Computed values

Within r²SCAN, the (010) face of orthorhombic Sc3As2S [Immm] (5.3 Å thick film) is found to have a mean NN distance of 2.657 Å, a film thickness measured between the outermost atomic centers of 3.103 Å and a smallest interatomic separation of 2.597 Å.

The (110) face of orthorhombic CsO [Cmce] (8.0 Å thick film) was studied in HSE, where its mean NN distance equals 2.140 Å, its film thickness measured between the outermost atomic centers equals 6.724 Å and its smallest interatomic separation equals 1.473 Å.

Within GGA-PBEsol, the (100) face of tetragonal Co2Ni3Cu2 [I4mm] (3.7 Å thick film) is found to have a mean NN distance of 2.335 Å, a film thickness measured between the outermost atomic centers of 2.430 Å and a smallest interatomic separation of 2.121 Å.

The (110) face of orthorhombic RuWO5 [Amm2] (4.0 Å thick film) was studied in r²SCAN, where its mean NN distance equals 1.808 Å, its film thickness measured between the outermost atomic centers equals 4.782 Å and its smallest interatomic separation equals 1.665 Å.

Within r²SCAN, the (100) face of monoclinic ordered In0.6Al0.4P [C2] (9.0 Å thick film) is found to have a mean NN distance of 2.410 Å, a film thickness measured between the outermost atomic centers of 8.024 Å and a smallest interatomic separation of 2.253 Å.

Within GGA-PBEsol, the (100) face of orthorhombic V2HfMoO8 [Cmm2] (9.8 Å thick film) is found to have a mean NN distance of 1.877 Å, a film thickness measured between the outermost atomic centers of 9.144 Å and a smallest interatomic separation of 1.694 Å.

Within r²SCAN, the (10-11) face of hexagonal CoIn [P6/mmm] (10.4 Å thick film) is found to have a mean NN distance of 2.562 Å, a film thickness measured between the outermost atomic centers of 9.543 Å and a smallest interatomic separation of 2.426 Å.

The (010) face of monoclinic ordered Mg0.25Cd0.5Zn0.25O [C2/m] (7.9 Å thick film) was studied in r²SCAN, where its mean NN distance equals 2.104 Å, its film thickness measured between the outermost atomic centers equals 6.397 Å and its smallest interatomic separation equals 1.976 Å.

The (110) face of chalcopyrite AgInSe2 (6.4 Å thick film) was studied in r²SCAN, where its mean NN distance equals 2.558 Å, its film thickness measured between the outermost atomic centers equals 5.036 Å and its smallest interatomic separation equals 2.507 Å.

Within r²SCAN, the (100) face of tetragonal BaPt2Zn4 [P4_2/mnm] (3.9 Å thick film) is found to have a mean NN distance of 2.554 Å, a film thickness measured between the outermost atomic centers of 4.001 Å and a smallest interatomic separation of 2.449 Å.

The (100) face of orthorhombic FeSO4 [Pmn2_1] (8.9 Å thick film) was studied in HSE (remark: not the ground state), where its mean NN distance equals 1.566 Å, its film thickness measured between the outermost atomic centers equals 8.236 Å and its smallest interatomic separation equals 1.446 Å.

The (10-11) face of rhombohedral Li2SrAg2P2 [R-3m] (11.0 Å thick film) was studied in r²SCAN, where its mean NN distance equals 2.593 Å, its film thickness measured between the outermost atomic centers equals 10.17 Å and its smallest interatomic separation equals 2.447 Å.